Calculated properties

HISS gives a Si vacancy with added H near the interface of SiO2 on 4H-SiC(11-20) (4H-SiC side, 2.3 Å from interface no. 1) (remark: one site in one model; the passivant doesn't stay bonded at the defect; the defect moves or rebonds away from this site; its rebonding leaves an atom further out short of a bond; its depth differs with its charge; the same calculation in HSE06 missed its lab check) a (+2/+1) charge transition level above the VBM of 4H-SiC of 0.93 eV, a (+1/0) charge transition level above the VBM of 4H-SiC of 1.76 eV and a (0/-1) charge transition level above the VBM of 4H-SiC of 2.48 eV.